First-principles data

compound & space group & case & functional & remark & result \\
\hline
Ir(111)-(2×2)-O (θ = 1/4, fcc sites) & - & O atom (bonded to H, and to Ir of the surface) of intact adsorbed OH, coverage 0.98 per nm² & r2SCAN+rVV10 & - & bond length O-H 0.97 Å; bond length O-Ir (to the surface) 1.95 Å; height above the adsorbate-free surface's top heavy atom 0.8 Å \\
wurtzite GaN co-doped with Mg on 2.08% of cation sites and O on 2.08% of anion sites & - & stress-free, one quasi-random Ga47MgN47O cell, lowest unconstrained path found for polarization reversal in 48 formula units & r2SCAN+rVV10 & not checked against measurements & switching barrier 117.1 meV per formula unit \\
asymmetric 48.9° grain boundary (1 -4 0)/(-10 -2 7) (Σ51) in CsCl-type IrAl & - & - & DFT-r2SCAN & - & excess volume per area 0.57 Å; shortest Al-Al distance 2.62 Å; shortest Al-Ir distance 2.40 Å; shortest Ir-Ir distance 2.54 Å \\
molybdenite (MoS2) & P63/mmc & substitutional Si impurity at the S site (Si_S) & r2SCAN+rVV10 with HSE06 band edges & - & transition level above valence band (-1/-2) 1.14 eV; transition level below conduction band (-1/-2) 0.34 eV \\
gas-phase reaction RuCp(dmpd) → Ru(dmpd) + Cp & - & dmpd: 2,4-dimethylpentadienyl & r2SCAN-D4//PBE0-D3(BJ) & not checked against measurements & bond dissociation enthalpy at 298 K 507.6 kJ/mol \\
an O vacancy with added S near the interface of amorphous HfO2 on amorphous In2O3 & - & 0.6 Å into the amorphous In2O3 from interface 1 & DFT-HSE06 & one site in one model; not checked against measurements & binding energy (positive if bound) relative to a free S atom (charge 0 before and after) 3.22 eV \\
rupture of the Si–N linkage upon HF2⁻ attack on Si(NH2)3–N(SiH3)2 (a molecular model of silicon nitride) in aqueous media & - & 3 further explicit waters, etchant at 1 mol/L, associative path & PBE0-D3(BJ)/SMD//B3LYP-D4 & this method missed its lab check & Gibbs energy of the reactant complex relative to the separated reactants (25 °C) 18.8 kJ/mol; Gibbs energy of the first transition state relative to the separated reactants (Si-F forms, 25 °C) 42.5 kJ/mol; Gibbs energy of the intermediate relative to the separated reactants (adduct, 25 °C) -7.7 kJ/mol; Gibbs energy of the second transition state relative to the separated reactants (Si-N breaks and H transfer, 25 °C) 73.3 kJ/mol; Gibbs energy of the product complex relative to the separated reactants (25 °C) -23.9 kJ/mol \\
cubic rocksalt (B1) AlN with beryllium and hafnium substituting 4.17% and 4.17% of the cations, respectively & - & stress-free, one quasi-random Al44Be2Hf2N48 cell & DFT (LDA) & not checked against measurements & lattice constant a 4.039 Å \\
In-Ga-Zn oxide (amorphous, 5:1:3 metal atomic ratio) & - & H atom (neighbours In at 1.84 Å (which has 4 O), In at 1.91 Å (5 O); nearest O at 2.52 and 2.77 Å) at an O vacancy holding one H (charge 0; as H on metal; the missing O was bonded to 2 In, 1 Ga and 1 Zn; nearest metals In at 2.0 Å, In at 2.0 Å, In at 2.6 Å, In at 3.3 Å and Ga at 3.5 Å) & LAK on r2SCAN geometries & a learned potential made the glass; the structure isn't a minimum in HSE06; it may ionize in a larger cell; this form is never the stable one in HSE06 & net s spin on the atom (in its PAW sphere) 0.008 electrons \\
W(110) (clean surface) & - & tetrakis(dimethylamido)hafnium adsorbed on a full inhibitor layer of ethanol (bound by EtOH → C2H5O* + ½ H2; 6.7 per nm²), less one molecule per cell,, 1.48 nm² cell & r2SCAN+rVV10 & the reference layer relaxed to a lower form & shortest distance from the molecule's N to an inhibitor's H 2.54 Å; height of the precursor's Hf above the undisturbed layer's top heavy atom 3.5 Å; net Bader charge of the adsorbed molecule 0.02 e \\
stepped Si(001)-2x1:Cl surface, SB steps, rebonded edge structure & - & reaction SiH4(g) + Cl* → SiH3* + HCl(g) (exchange with a surface group; the two bonds swap partners) at a surface Si atom that is rebonded to a step, 4.73 nm² cell & r2SCAN+rVV10 & - & Si-Si distance at the transition state (a bond that the reaction forms) 2.57 Å; H-Cl distance at the transition state (a bond that the reaction forms) 1.83 Å; Si-H distance at the transition state (a bond that the reaction breaks) 1.74 Å; Si-Cl distance at the transition state (a bond that the reaction breaks) 2.90 Å; lower bound on the transition state's imaginary frequency 554 cm-1 \\
h-BN-like ZnO with 50% Mg substitution on the cation sublattice, layers constrained to be planar & - & clamped to the wurtzite phase's (0001) plane at +3% biaxial strain, one quasi-random Zn24Mg24O48 cell & DFT (LDA) & not checked against measurements & lattice constant a 3.312 Å; lattice constant c 4.394 Å \\
a free-standing (101) film of 2 cation layers cut from tetragonal (P42/nmc) HfO2 & - & indexed on a 3.6 × 3.6 × 5.2 Å cell, in-plane lattice relaxed, with areas as cut, bare & r2SCAN+rVV10 & this method missed its lab check; the film left that phase as it relaxed, and what it became depends on the search & change from the bulk in the spacing between cation layers 1 and 2 (counted from the surface, mean of both faces) 4.0 % \\
TiN & Fm-3m & free-standing [110] NW (diameter 1.21 nm), 36 atoms per repeat, as Ti18N18 & RPBE on rescaled r2SCAN geometries & - & density of states at the Fermi level 0.280 states/(eV atom) \\
In-Ga-Zn oxide (amorphous, 2:2:1 metal atomic ratio) & - & O atom (bonded to 3 Ga at 1.84 to 1.96 Å), defect-free, quenched sample 1 & HSE06 on r2SCAN geometries & such values missed their lab check; a learned potential made the glass & quadrupole coupling C_Q of ¹⁷O 5.41 MHz \\
reaction HCl* → Cl* + H* on Si-terminated tetragonal MoSi2(112) precovered with 8.1 Cl per nm² & - & 1.24 nm² cell & harmonic transition-state theory on rev-vdW-DF2 & this method missed its lab check on clean surfaces' barriers; the surface itself rearranges; the layer has a lower arrangement that the search missed; counts from the reactant's rearranged layer; the top may be too high, as its layer is in a higher form than the reactant's; may include a further rebuilding of the surface & log10 of the backward rate constant in s⁻¹ (300 °C, per site at unit coverages) 4.3 \\
(101) surface of α-cristobalite SiO2 with a single-silanol density of 4.9 nm⁻² & - & F atom (bonded to Si of the surface) of reacted F2 (split into F (on Si) and FHO (with OH from the slab, with no bond to the surface)), coverage 0.61 per nm² & r2SCAN+rVV10 & other products may be lower & bond length F-Si (to the surface) 1.57 Å; height above the adsorbate-free surface's top heavy atom 0.0 Å \\
InGaZnO4 & P2/m & Zn–Si complex (Zn_Ga–Si_Ga), Ga and Zn ordered in rows, charge +1, spin 1/2, about C1 symmetry, nucleus: O with 1 Ga at 1.94 Å and 2 Zn at 2.06 to 2.15 Å, with the most spin & DFT-HSE06 & - & net p spin on the atom (in its PAW sphere) 0.649 electrons \\
non-crystalline Si3N4 with 4.3 surface NH2 and 4.3 surface NH per square nanometer & - & PH3 adsorbed, 1.16 nm² cell & transition-state theory on optB88-vdW//r2SCAN+rVV10 & not checked against measurements; one patch of a glass that a learned potential made; the slab has a lower form & Arrhenius activation energy of molecular desorption (250 °C) 0.28 eV; log10 of the rate constant of molecular desorption in s⁻¹ (150 °C) 11.5; log10 of the rate constant of molecular desorption in s⁻¹ (250 °C) 12.2; log10 of the rate constant of molecular desorption in s⁻¹ (350 °C) 12.6; log10 of the rate constant of molecular desorption in s⁻¹ (450 °C) 12.9 \\
the gas-phase reaction SiH3(NSi2H6) + NH3 → SiH3(NH2) + disilazane & - & NSi2H6: disilylamido & CCSD(T)//PBE0-D3(BJ) & not checked against measurements & reaction enthalpy at 298 K 16.8 kJ/mol \\
adsorbed HCl on CoSi(100) (mixed Co/Si termination, Cl precoverage 8.5 nm⁻²) & - & 1.17 nm² cell & r2SCAN+rVV10//rev-vdW-DF2 & the same calculation in rev-vdW-DF2 missed its lab check on clean surfaces; the surface itself rearranges; the slab's lower magnetic state isn't used & adsorption energy (negative if bound) -0.23 eV \\
Pca21-Hf0.5Zr0.5O2 (bulk) & - & ordered alloy, at -2% biaxial strain in its (001) plane & r2SCAN+rVV10 & not checked against measurements & spontaneous polarization normal to (001) (counted from cubic fluorite) 60.9 μC/cm² \\
clean C54-TiSi2(001) surface & - & reaction MoCp2H2 → MoH2(C5H5)* + C5H5* (MoCp2H2 = bis(cyclopentadienyl)dihydridomolybdenum), 1.57 nm² cell & RPBE//r2SCAN+rVV10 & r2SCAN+rVV10 missed its lab check on barriers; a higher saddle may lie on the way; other bonds change too; the slab has a lower form & transition-state energy (relative to the separated reactants) 0.53 eV \\
perovskite LaLuO3 & - & stress-free, space group Pnma, pseudocubic axes a ≤ b ≤ c & DFT (LDA) & the same calculation in r2SCAN+rVV10 missed its lab check & soft-mode frequency along a 90 cm-1; soft-mode frequency along b 132 cm-1; soft-mode frequency along c 132 cm-1; soft-mode share of the ionic permittivity along a 0.39; soft-mode share of the ionic permittivity along b 0.21; soft-mode share of the ionic permittivity along c 0.21 \\